DFT results

RbRhS<sub>2</sub> (R-3m, no. 166)
functional: DFT-r2SCAN
harmonic mean of the directional hole effective masses: 1.159 m0

Sr<sub>6</sub>Bi<sub>3</sub>I<sub>2</sub>Br (C2/m, no. 12)
functional: DFT-r2SCAN
harmonic mean of the directional hole effective masses: 0.444 m0
Γ-point frequency of the computational cell's topmost phonon branch: 133.8 1/cm
energy relative to the composition-weighted average of Sr<sub>2</sub>BiI and Sr<sub>2</sub>BiBr in their R-3m forms: 4.259 meV per atom

HfSi<sub>2</sub>Ge<sub>3</sub>N<sub>8</sub> (C2/m, no. 12)
functional: TM
harmonic mean of the directional hole effective masses: 0.479 m0

RbTlS<sub>2</sub> (P-6m2, no. 187)
functional: SCAN+rVV10
remark: doubtful
harmonic mean of the directional hole effective masses: 1.478 m0